Calculated properties

Formula; Case; Method; Remark; Result
In-Ga-Zn oxide (amorphous, 2:1:2 metal atomic ratio); "O atom (bonded to 3 In and 1 Ga; 2.88 Å from the defect) at an O vacancy holding one H (charge +1; as H on metal; the missing O was bonded to 2 In, 1 Ga and 1 Zn; nearest metals Zn at 1.9 Å, In at 2.2 Å, Ga at 2.4 Å, In at 2.6 Å and Zn at 3.1 Å)"; r2SCAN; "such values missed their lab check; a learned potential made the glass"; "C_Q(¹⁷O) -1.11 MHz; asymmetry parameter of the nuclear quadrupole interaction 0.32"
amorphous Ga-Zn-O with Ga:Zn = 5:1; "O atom (bonded to 3 Ga; 3.94 Å from the defect) at interstitial H (charge +1; as a hydroxyl; nearest metals Ga at 2.5 Å, Ga at 2.5 Å, Zn at 2.6 Å, Zn at 2.9 Å and Ga at 3.1 Å)"; LAK on r2SCAN geometries; "such values missed their lab check; a learned potential made the glass"; C_Q(¹⁷O) 5.63 MHz
amorphous In-Ga-O with In:Ga = 1:2; "O atom (bonded to 1 In and 2 Ga; 3.46 Å from the defect) at interstitial H (charge +1; as a hydroxyl; nearest metals Ga at 2.4 Å, In at 2.5 Å, Ga at 2.6 Å, In at 2.7 Å and Ga at 2.8 Å)"; r2SCAN; "such values missed their lab check; a learned potential made the glass"; "C_Q(¹⁷O) 3.15 MHz; asymmetry parameter of the nuclear quadrupole interaction 0.82"
amorphous In-Ga-Zn oxide (In:Ga:Zn = 1:1:2); "O atom (bonded to 2 In and 2 Zn; 3.58 Å from the defect) at interstitial H (charge -1; as a hydroxyl; nearest metals Zn at 2.6 Å, Zn at 2.6 Å, Ga at 2.6 Å, Ga at 2.6 Å and In at 2.9 Å)"; LAK on r2SCAN geometries; "such values missed their lab check; a learned potential made the glass; metals trap two of the electrons, and in HSE06 such forms are almost never as stable as charge +1; includes a lasting rearrangement of the glass"; C_Q(¹⁷O) 3.78 MHz
In-Ga-Zn oxide (amorphous, 1:2:1 metal atomic ratio); "O atom (bonded to 1 In and 2 Ga; 2.60 Å from the defect) at an O vacancy holding one H (charge -1; as H on metal; the missing O was bonded to 1 In and 2 Ga; nearest metals In at 1.6 Å, Ga at 1.7 Å, Ga at 2.0 Å, Zn at 3.4 Å and In at 3.8 Å)"; r2SCAN; "such values missed their lab check; a learned potential made the glass; metals trap two of the electrons, and in HSE06 such forms are almost never as stable as charge +1"; "C_Q(¹⁷O) 4.57 MHz; asymmetry parameter of the nuclear quadrupole interaction 0.31"
In-Ga-Zn oxide (amorphous, 3:1:2 metal atomic ratio); O atom (bonded to 3 In and 1 Zn at 1.94 to 2.27 Å), defect-free, quenched sample 2; HSE06 on r2SCAN geometries; "such values missed their lab check; a learned potential made the glass"; C_Q(¹⁷O) -3.29 MHz
amorphous In-Ga-O with In:Ga = 3:1; O atom (bonded to 1 In and 2 Ga at 1.82 to 2.08 Å), defect-free, quenched sample 4; HSE06 on r2SCAN geometries; "such values missed their lab check; a learned potential made the glass"; C_Q(¹⁷O) 5.26 MHz
low-density a-InGaZnO₄ (ρ = 5.53 g/cm³); "O atom (bonded to 1 In and 2 Ga; 3.02 Å from the defect) at an O vacancy (charge +2; the missing O was bonded to 2 In, 1 Ga and 1 Zn; nearest metals Zn at 2.2 Å, In at 2.5 Å, In at 2.6 Å, Ga at 3.0 Å and Ga at 3.3 Å)"; HSE06 on r2SCAN geometries; "such values missed their lab check; a learned potential made the glass; includes a lasting rearrangement of the glass"; C_Q(¹⁷O) 5.94 MHz
amorphous In-Ga-Zn oxide (In:Ga:Zn = 2:2:1); "O atom (neighbours Zn at 1.96 Å (which has 4 O), In at 2.04 Å (6 O), In at 2.23 Å (5 O); 2.63 Å from the defect) at interstitial H (charge -1; as H on metal; nearest metals In at 1.8 Å, In at 2.1 Å, Ga at 3.3 Å, Zn at 3.4 Å and In at 3.6 Å)"; LAK on r2SCAN geometries; "such values missed their lab check; a learned potential made the glass; usually not the lowest form at this charge"; "C_Q(¹⁷O) 5.44 MHz; asymmetry parameter of the nuclear quadrupole interaction 0.66"
In-Ga-Zn oxide (amorphous, 1:1:4 metal atomic ratio); "O atom (bonded to 4 Zn; to 1 Ga and 3 Zn without the defect; 2.60 Å from the defect) at an O vacancy (charge +2; the missing O was bonded to 1 Ga and 3 Zn; nearest metals Zn at 2.2 Å, Zn at 2.4 Å, Ga at 2.4 Å, Zn at 2.6 Å and Ga at 3.1 Å)"; HSE06 on r2SCAN geometries; "such values missed their lab check; a learned potential made the glass; the sign means little, as η is near 1"; C_Q(¹⁷O) -1.95 MHz
Ga₂O₃ with an amorphous structure; "O atom (bonded to 3 Ga; 2.85 Å from the defect) at an O vacancy holding two H (charge 0; as two H on metals; the missing O was bonded to 3 Ga; nearest metals Ga at 1.6 Å, Ga at 1.8 Å, Ga at 2.7 Å, Ga at 2.8 Å and Ga at 3.4 Å)"; HSE06 on r2SCAN geometries; "such values missed their lab check; a learned potential made the glass"; C_Q(¹⁷O) 6.48 MHz
In-Ga-Zn oxide (amorphous, 1:3:2 metal atomic ratio); "O atom (bonded to 1 In and 2 Zn; 3.84 Å from the defect) at interstitial H (charge -1; as a hydroxyl; nearest metals Zn at 2.4 Å, Zn at 2.5 Å, Ga at 2.5 Å, Zn at 2.8 Å and In at 3.1 Å)"; LAK on r2SCAN geometries; "such values missed their lab check; a learned potential made the glass; metals trap two of the electrons, and in HSE06 such forms are almost never as stable as charge +1; includes a lasting rearrangement of the glass"; C_Q(¹⁷O) 5.06 MHz
In-Ga-Zn oxide (amorphous, 2:1:1 metal atomic ratio); "O atom (bonded to 2 In and 1 Ga; 3.70 Å from the defect) at interstitial H (charge +1; as a hydroxyl; nearest metals Ga at 2.4 Å, In at 2.7 Å, In at 2.8 Å, Ga at 2.9 Å and Zn at 3.0 Å)"; r2SCAN; "such values missed their lab check; a learned potential made the glass"; "C_Q(¹⁷O) 5.14 MHz; asymmetry parameter of the nuclear quadrupole interaction 0.52"
amorphous In-Ga-Zn oxide (In:Ga:Zn = 5:1:3); "O atom (bonded to 2 In and 2 Zn; 3.66 Å from the defect) at interstitial H (charge +1; as a hydroxyl; nearest metals Zn at 2.4 Å, In at 2.7 Å, Ga at 2.8 Å, In at 2.8 Å and Zn at 3.0 Å)"; LAK on r2SCAN geometries; "such values missed their lab check; a learned potential made the glass"; C_Q(¹⁷O) 3.64 MHz
amorphous In-Ga-O with In:Ga = 1:1; O atom (bonded to 2 In and 2 Ga at 1.86 to 2.52 Å), defect-free, quenched sample 2; LAK on r2SCAN geometries; "such values missed their lab check; a learned potential made the glass"; C_Q(¹⁷O) 4.09 MHz
In-Ga-Zn oxide (amorphous, 3:1:1 metal atomic ratio); "O atom (bonded to 1 In and 2 Ga; 2.85 Å from the defect) at an O vacancy holding one H (charge +1; as H on metal; the missing O was bonded to 2 In, 1 Ga and 1 Zn; nearest metals Ga at 1.9 Å, In at 2.4 Å, In at 2.5 Å, Zn at 2.6 Å and In at 3.4 Å)"; HSE06 on r2SCAN geometries; "such values missed their lab check; a learned potential made the glass"; C_Q(¹⁷O) 5.46 MHz